Computed values

HSE06-D3(BJ)//r²SCAN+rVV10 run on amorphous SiO2 with 4.1 OH per nm², inhibitor layer of 1-hexene (bound by BuCHCH2 + H* → C6H13*), 1.45 nm² cell (remark: r2SCAN+rVV10 missed its lab check on layers' densities and losses; one patch of a glass that a learned potential made; the slab has a lower form; this layer may not form) finished: θ_sat, until sites run out or further molecules gain over 0.6 eV less than the first = 3.4 molecules per nm²